DFT-PBEsol predicts that Zr4GaB [P4/mcc] (at 5 GPa) has a density of states within about 0.4 eV of the Fermi level of 1.016 states/eV per atom.